Calculated properties

compound	symmetry	functional	number of electrons in occupied 5d states per W atom	centroid of the occupied W 5d PDOS (EF = 0) [eV]	number of electrons in occupied 4d states per Mo atom	centroid of the occupied Mo 4d PDOS (EF = 0) [eV]	number of electrons in occupied 5s states per Te atom	centroid of the occupied Te 5s PDOS (EF = 0) [eV]
WMoTeSe2S	P3m1, #156	r2SCAN+rVV10	5.1	-2.98	5.1	-3.62	1.8	-11.45